Computed values

| Formula | Case | Theory | Remark | Result |
|---|---|---|---|---|
| W native oxide, modeled as a-WO3 with 4.1 OH/nm² | reaction aniline → C6H7N(H)* (in which the surface's O-H bond parts, with what it took from the surface in brackets), in-plane cell area 1.46 nm² | HSE06-D3(BJ)//r2SCAN+rVV10 | not checked against measurements; one patch of a glass that a learned potential made | energy of the adsorbed products relative to the separated reactants -1.32 eV |
| gas-phase dissociative electron attachment e⁻ + TeH(NHMe) → TeH⁻ + NHMe | - | ωB97M-V//ωB97X-D3(BJ) | not checked against measurements | minimum energy thermochemically required for the reaction at 0 K -0.13 eV |